DFT results

When Na4TaNb3N8 (P-4) is calculated with PBEsol, the median energy of the optical transitions is 4.925 eV.
When tetragonal CuAg (No. 123) is calculated with HSE06 (remark: doubtful: it includes the strain energy of another functional's geometry), the energy of formation is 0.08 eV per atom.
We ran r2SCAN on HgSnGePAs (Pm) and found that its density is 6.563 g/cm³, its mean distance to the nearest neighbour is 2.498 Å, its lattice constant a is 5.222 Å, its lattice constant b is 3.917 Å, its lattice constant c is 6.455 Å and its β of the conventional cell is 107.4 °.
When RbTl3I4 (Cmmm) is calculated with r2SCAN (remark: doubtful), the mean electron mass is 0.35 electron masses.